First-principles data

rev-vdW-DF2 gives the band of the Si-H stretch of SiH bonded to three Si (2 modes per cell) at the reacting site after the step Cl* + H* → HCl(g) (at two bonded surface atoms (Si-Cl and Ge-H)) on Si(110) surface with all other sites capped by H (1.3 nm² cell) (remark: not checked against measurements; the product may have lower forms) an infrared intensity per cell for polarization perpendicular to the surface of 25 km/mol. transition-state theory on PBE0-D3(BJ) on r²SCAN+rVV10 geometries gives one Ar atom in borosilicate glass with four B to 15 Si (modelled as Si30B8O72) (remark: not checked against measurements; the glass is a bond-switching model; may hold only below about 10^5 Pa; uncertain by an order of magnitude or more; a real film may be far more permeable) a decadic logarithm of the gas permeability coefficient in mol/(m s Pa), low-concentration limit, 25 °C, median of 5 model cells of -31.1. rev-vdW-DF2 predicts that the reaction Ru(CH3C(CH2)C(CH2)CH2)* → Ru* + CH3C(CH2)C(CH2)CH2* on Ru(10-15) (remark: the saddle has no imaginary mode on a rigid slab; the barrier may be far too high, as the path may not begin at the reactant's lowest pose) has a d(Ru–C) at the transition state for the bond being cleaved of 3.06 Å, a total net Bader charge of the adsorbed species in the TS geometry of -0.64 e and a ΔZPE‡ (forward) of -0.07 eV. LAK on r²SCAN geometries predicts that a Zn atom (bonded to 4 O; to 5 O without the defect; 2.48 Å from the defect) at an O vacancy (charge 0; the missing O was bonded to 1 In and 3 Zn; nearest metals Zn at 1.7 Å, Zn at 1.9 Å, In at 2.0 Å, Zn at 2.5 Å and Ga at 3.5 Å) in amorphous InGaZnO4 (remark: such values missed their lab check; a learned potential made the glass; it may ionize in a larger cell) has a ⁶⁷Zn quadrupole coupling constant (C_Q) of 29.6 MHz. harmonic transition-state theory on RPBE//rev-vdW-DF2 gives the elementary step NH3* + O* → NH2* + OH* on N/Ti-terminated TiN(100) (remark: no saddle was found on the path) a log10 kb (s⁻¹ per site, unit coverages) at 300 °C of 12.5. r²SCAN + harmonic transition-state theory gives an O vacancy near the interface of amorphous Al2O3 on bixbyite In2O3(001) (1.2 Å into the amorphous Al2O3 from interface 1, total charge +1, reaction: H in the O vacancy → the vacancy + H on a nearby anion) (remark: one path at one site in one model; may include a change elsewhere in the stack; only H's modes are counted; no tunnelling; not checked against measurements) a KIE (kH/kD) of the forward reaction at 125 °C of 2.0, a KIE (kH/kD) of the forward reaction at 400 °C of 1.6, a kH/kD for the reverse reaction at 125 °C of 4.5 and a kH/kD for the reverse reaction at 400 °C of 2.5. optB88-vdW//r²SCAN+rVV10 gives the reaction Mo(C6H6)2 → Mo(C6H6)* + C6H6 at a full inhibitor layer of acetylacetone (enol) (bound by Hacac + OH* → C5H7O2* + H2O; 3.6 per nm²) on amorphous Al2O3 with 7.2 OH per 100 Å² of surface (1.11 nm² cell) (remark: not checked against measurements; a higher saddle may lie on the way; from a constrained structure, not a true saddle; one patch of a glass that a learned potential made; the slab has a lower form) an activation energy Ea referenced to the adsorbed state of 4.48 eV. GGA-PBEsol gives wurtzite AlN with 25% Ca and 25% Hf on the cation sublattice (stress-free, one quasi-random Al24Ca12Hf12N48 cell) a static k value perpendicular to the c-axis at fixed strain of 10.96 and an ε33^S (static) of 15.21. r²SCAN+rVV10 gives the reaction O-SiMe2(NMe2)* + H2O + H2O → O-SiMe2(OH)* + HNMe2 + H2O (co-reactant's ligand exchange; following O-H* + SiMe2(NMe2)2 → O-SiMe2(NMe2)* + HNMe2; the grafted Si is bonded to one O of the surface) on α-cristobalite SiO2(101) with 4.9 Q3 silanols (single Si-OH) per nm² (1.63 nm² cell) (remark: this method missed its lab check on barriers) an Ea (relative to the adsorbed state) of 0.70 eV, a ΔETS with reactants at infinite separation as reference of -0.14 eV, an activation energy of the reverse reaction starting from the adsorbed products of 1.12 eV and an energetic span of the reaction path, desorption included (largest rise from any state to a later one) of 0.98 eV. r²SCAN+rVV10 gives a slab model of the tetragonal ZrO2 (101) surface (P42/nmc, free-standing, 3 cation layers) (indexed on a 3.6 × 3.6 × 5.2 Å cell, with 4 H2O taken up on each face per 45 Å² cell) (remark: the same calculation in HSE06 missed its lab check; sensitive to the arrangement of H; the k-mesh can miss a band edge) a bulk-referenced ionization potential (average of the two surfaces) of 5.92 eV. HSE gives a near-interface Si dangling bond backed by three N, Si3N4 on the polar faces of Al0.25Ga0.75N (1.0 Å into the amorphous Si3N4 from interface 2, the N face, (000-1), of Al0.25Ga0.75N against Si3N4) (remark: one site in one model; this method missed its lab check) an effective Hubbard correlation energy U of the defect at charge 0 of 0.21 eV. HSE06 ΔSCF on r²SCAN geometries gives an O atom (neighbours Ga at 1.91 Å (which has 4 O), Zn at 2.01 Å (4 O), Zn at 2.06 Å (3 O), In at 2.19 Å (4 O); 2.62 Å from the defect) at an O vacancy holding one H (charge +1; as H on metal; the missing O was bonded to 2 In and 2 Zn; nearest metals Zn at 1.8 Å, In at 2.1 Å, In at 2.3 Å, Zn at 2.5 Å and In at 3.1 Å) in amorphous indium gallium zinc oxide with an atomic ratio of In:Ga:Zn = 1:1:2 (remark: not checked against measurements; a learned potential made the glass; without the cell's charged background, about 0.2 eV higher per unit of positive charge) an EB(O 1s) − ⟨EB(O 1s, defect-free film)⟩ of 0.80 eV. r²SCAN predicts that Ga2O3 (gallia) (C2/m) (β-gallia-type structure, axes b < c < a, β = 104°, in tension along [101], other stresses relaxed) has a bond distance r_Ga–O (bond with the largest elongation, ε_tensile = 10%) of 2.241 Å, a bond distance r_Ga–O (bond with the largest elongation, ε_tensile = 10.9%) of 2.282 Å, a bond distance r_Ga–O (bond with the largest elongation, ε_tensile = 11.7%) of 2.354 Å and a bond distance r_Ga–O (bond with the largest elongation, ε_tensile = 12.5%) of 2.432 Å. ωB97M-V//ωB97X-D3(BJ) predicts that gaseous MoO(NH2) (name: amidooxomolybdenum) has an energy of the optimised cation relative to the vertically ionised molecule of -0.13 eV and a change in anion energy upon geometry optimization from the neutral structure of -0.04 eV. r²SCAN + a Boltzmann size-effect model predicts that B27 titanium monosilicide ((011) top surface, current along [01-1], single crystal with fully diffuse surfaces) (remark: not checked against measurements; its bulk resistivity comes from a calculation that missed its lab check) has a ρ(295 K) of a square wire, w = h = 5 nm of 81.0 micro-ohm cm, a ρ(295 K) of a square wire, w = h = 10 nm of 50.5 micro-ohm cm and a ρ(295 K) of a square wire, w = h = 20 nm of 35.0 micro-ohm cm. RPBE ΔSCF on r²SCAN+rVV10 geometries predicts that an F atom (in F5W; bonded to W, and to W of the surface; one of 4 alike) of the adsorbed product of the step WF6 → WF5* + F* on bare W(110) surface (coverage 0.88 per nm²) (remark: its lab check passed, but had no case like this; the product may have lower forms) has a F 1s core-electron binding energy (CEBE) from EF on a scale anchored to one measured line of 684.48 eV.